With r2SCAN meta-GGA, we obtain for CeTh2O6 [Immm] a density of 9.07 g/cm^3, an energy above the convex hull of competing phases of 7 meV per atom and an atomisation energy per atom of 7.68 eV atom⁻¹.
Calculations on Mo₂TaO₆ [P4₂/mnm] with HSE06 hybrid DFT yield a calculated band gap of 1.05 eV.
Calculations on NiLaB₃O₇ [Cmme] (gap: HSE06, wavelength: 589, thickness: 500) with r2SCAN+U with independent particles and HSE06's gap yield a variation of the optical absorption onset with polarisation of 0.27 eV, a linear absorption coefficient at a wavelength of 589 nm of 0.00 per μm, a photovoltaic efficiency limit for an absorber thickness of 500 nm of 0.0 %, an ion-clamped dielectric constant within the independent-particle approximation (IPA) of 3.43 and a V-number of 57.7.
With r2SCAN meta-GGA, we obtain for MnThSi₂ [Cmcm] a K_0 of 102 GPa.
With the study of doping limits (r2SCAN, against HSE06's band edges), we obtain for Be₂GeSiP₄ [I-4] an E_C − E_F at the n-type doping limit of -0.36 eV, a Fermi-level limit for hole doping, measured upward from the top of the valence band of -0.08 eV and a doping limit (lesser of n-type and p-type) of -0.36 eV.
Calculations on the (110) surface of TlB15As8P8 [C2] with r2SCAN meta-GGA (remark: may be polar) yield a surface energy σ of 1.31 J/m2.
Calculations on a neutral Sr vacancy in Sr8Bi5I [I-4] (Sr-rich) with r2SCAN+rVV10 yield a defect formation enthalpy ΔH_f of 3.04 eV.
Calculations on CsCl-type GaRh(211) with r2SCAN+rVV10 yield a surface energy σ of 1.83 J/m2.
With HSE06 hybrid DFT, we obtain for AlLaCaO₄ [I4mm] an average volume per atom of 12.0 Å³/atom.
Calculations on Ti₂In₂O₇ [Fd-3m] with r2SCAN meta-GGA yield an enthalpy of formation of -2.56 eV atom⁻¹.
With r2SCAN meta-GGA, we obtain for GaKTe₂ [Fdd2] a calculated band gap of 1.95 eV.
With HSEsol, we obtain for SnIn₂CdAs₄ [I-42m] an average volume per atom of 27.6 Å³/atom.
Calculations on BaPd2S4 [P21/m] with DD-r2SCANH with spin-orbit coupling yield a calculated band gap of 1.70 eV.
With r2SCAN meta-GGA, we obtain for NiTa2O6 [P42/mnm] a density of 8.45 g/cm^3, an energy above the convex hull of competing phases of -32 meV per atom and an atomisation energy per atom of 6.87 eV atom⁻¹.
With r2SCAN meta-GGA, we obtain for YGd₃O₆ [R-3] a minimum optical phonon frequency at q = 0 of 77 cm-1.
Calculations on Ca2CdAs2 [Cm] with r2SCAN meta-GGA yield a density of 4.54 g/cm^3, an energy above the convex hull of competing phases of 5 meV per atom and an atomisation energy per atom of 3.31 eV atom⁻¹.
Calculations on WHg₇Tl₁₆Te₁₆ [P1] with r2SCAN meta-GGA yield an average volume per atom of 35.0 Å³/atom.
Calculations on ferroelectric orthorhombic HfO₂ with DD-r2SCANH with spin-orbit coupling yield a calculated band gap of 6.83 eV. Measurements on HfO2 (monoclinic, P21/c) find a band gap of 5.7 eV.
With r2SCAN+rVV10, we obtain for InAuI₄ [C2/c] an average volume per atom of 40.7 Å³/atom.
With r2SCAN+rVV10, we obtain for Zn₃Ag₄ [I4/mmm] an average volume per atom of 15.5 Å³/atom.
With RPA, on RPBE's structures, we obtain for the (111) surface of ZrNi2Rh [P4/mmm] a ΔE_H* (RPA) of -0.82 eV.
Calculations on Y3Ni7Ge4 [C2/m] with r2SCAN meta-GGA yield an average volume per atom of 15.1 Å³/atom.
Calculations on Ti₁₆CdSr₇Ba₈O₄₈ [I4mm] with r2SCANh yield a calculated fundamental gap including spin–orbit effects of 3.12 eV, a density of 5.63 g/cm^3 and an energy above the convex hull of competing phases of 21 meV per atom.
With r2SCAN meta-GGA, we obtain for the (331) surface of fluorite-type PtAl2 [Fm-3m] a work function of 4.45 eV.
With r2SCAN meta-GGA, we obtain for Ir₅HfY₄ [P4/mmm] a density of 12.78 g/cm^3, an energy above the convex hull of competing phases of 3 meV per atom, an atomisation energy per atom of 6.74 eV atom⁻¹ and a density of states at the Fermi level of 0.36 per eV per atom.
Calculations on DyPt4P3 [P4/mmm] with r2SCAN meta-GGA yield an average volume per atom of 16.5 Å³/atom.
With r2SCAN meta-GGA, we obtain for a dilute solid solution of tantalum in B27 TiSi a Ta solution enthalpy of -1.07 eV, an enthalpy of dissolution per Ta atom at saturation of 0.04 eV and a Ta solute misfit volume ΔV of 0.4 Å3.
Calculations on SrBiVO5 [P-1] with HSE06 hybrid DFT yield a calculated band gap of 3.97 eV.
Calculations on ZnCu₂SiO₄ [Pc] with r2SCAN meta-GGA yield a net magnetization of 0.00 μ_B/atom.
With r2SCAN meta-GGA, we obtain for the (10-14) surface of CaSn(BO3)2 [R-3] a surface energy σ of 0.95 J/m2.
With DFT (PBEsol), we obtain for Mo₂VTi₂(10-14) [R-3m] a surface energy σ of 2.63 J/m2.
Calculations on Al₅Cu₂Y [Immm] with r2SCAN meta-GGA yield a shear elastic modulus of 67 GPa and a Young's modulus of 164 GPa.